First-principles data

Formula; System; Functional; Remark; Arrhenius activation energy at 250 °C, relative to the adsorbed state [eV]; log k (base 10, k in s⁻¹) for the surface reaction from the adsorbed state at 250 °C; log10 of the rate constant of the reverse reaction in s⁻¹ at 250 °C; kB T² d ln k_des/dT for the gaseous product at 250 °C [eV]; 250 °C desorption rate constant of the gaseous product, as log10(k/s⁻¹); log10 of the reactive uptake coefficient at 250 °C
a-SiO2 slab with 4.1 surface OH per nm²; "reaction C11H19O2* + H2 → Hthd + H* at a full inhibitor layer of 2,2,6,6-tetramethyl-3,5-heptanedione (enol) (bound by Hthd + OH* → C11H19O2* + H2O; 1.4 per nm²), at a gas pressure of 10 Pa, in a 1.45 nm² simulation cell"; transition-state theory on HSE06-D3(BJ)//r²SCAN+rVV10; "r2SCAN+rVV10 missed its lab check on layers' densities and losses; one patch of a glass that a learned potential made; the reference surface relaxed to a lower form; the slab has a lower form"; 1.92; -7.6; -0.2; 0.84; 9.8; -21.4